First-principles data

Compound & Space group & Method & Result \\
\hline
FeCuF6 & Fm-3m, no. 225 & r2SCAN+U & μ_Cu -1.18 μB; μ_Fe 3.96 μB \\
Ta5CrMn4 & P4/mmm & r2SCAN & μ_Cr 1.00 μB \\
PuCdTlBr6 & P-31c, no. 163 & r2SCAN+U & μ_Pu 4.82 μB \\
Rh2Ni6Cr & C2/m, no. 12 & r2SCAN & μ_Cr -2.55 μB; μ_Rh 0.57 μB \\
C12H36Cl3CrO6S6 & R-3, no. 148 & r2SCAN+rVV10 & μ_Cr 2.43 μB \\
NbV4Sn & F-43m & r2SCAN & μ_Nb 0.09 μB; μ_V 0.18 μB \\
CeY3(BO3)4 & R32 & r2SCAN+U & μ_Ce 0.96 μB \\
CsGd(SeO4)2 & P-3 & r2SCAN & μ_Gd 6.86 μB \\
Cs2Zn3NpF12 & R-3m & r2SCAN+U & μ_Np 2.58 μB \\
V6MgP4 & P-6m2, no. 187 & r2SCAN & μ_Mg 0.06 μB \\
IrNiCrV & Pmmm, no. 47 & r2SCAN & μ_V -0.89 μB; μ_Cr 2.27 μB; μ_Ni -0.07 μB \\
ZnAgCa2F8 & P-1, no. 2 & r2SCAN & μ_Ag 0.58 μB \\